Simulation summary

With rev-vdW-DF2, we obtain for BBr3* → BBr2* + Br* on Mo(111) (remark: a reactant or product has no intact minimum) a d_TS(B-Br), breaking bond of 2.37 Å, a rigid-slab imaginary frequency at the first-order saddle point, given as a positive number of 55 1/cm, a Q_ads^TS (Bader, net) of -1.00 e and a zero-point energy correction to the forward activation energy of -0.01 eV.